Crystal & Symmetry & System & Theory & Result \\
\hline
As2Hf3 & Pnma & (100)-oriented surface & DFT-r2SCAN & E_surf 1.60 J/m² \\
FeO4Ta & P2/c & - & r²SCAN+U & crystal density 7.61 g/cm3; energy relative to competing phases -19 meV/atom \\
AlF4H2NaSr & P321 & - & DFT-HSE06 & calculated band gap E_g 4.87 eV \\
Be3Te4Zn & Pmn21 & - & DFT-r2SCAN & net magnetization 0.00 Bohr magnetons per atom \\